- Al₂Mg₃Ba (space group C2/m): r2SCAN meta-GGA elastic stiffness C11 53.2 GPa, elastic stiffness C12 26.0 GPa, elastic stiffness C13 31.3 GPa, elastic stiffness C22 65.9 GPa, elastic stiffness C23 22.3 GPa, elastic stiffness C33 56.6 GPa
- HgFeBrF4 (space group C2/m): r2SCAN+U+rVV10 abs(m_spin) on Fe (SOC) 3.89 Bohr magnetons